tetragonal Ag₆CaGe₂ (P4/mmm, no. 123), +2% biaxial strain in the (001) plane, other dimensions held by r2SCAN -> electronic DOS in a window of about ±0.2 eV centered on the Fermi energy 0.264 states/eV per atom, strain energy Es 7.695 meV/atom, mean in-plane stress σ∥ (positive = tensile) 3.030 GPa